According to r²SCAN, ScGd3O6 (space group R-3) (at a temperature of 300 K) has an upper cut-off frequency enclosing 50% of the integrated spectral thermal conductivity κ(ω) of 52 cm-1 and an upper cut-off frequency enclosing 90% of the integrated spectral thermal conductivity κ(ω) of 107 cm-1.
According to r²SCAN, CuMgP2O7 (space group P-1) (at 300 K) has an upper cut-off frequency enclosing 50% of the integrated spectral thermal conductivity κ(ω) of 69 cm-1 and an upper cut-off frequency enclosing 90% of the integrated spectral thermal conductivity κ(ω) of 225 cm-1.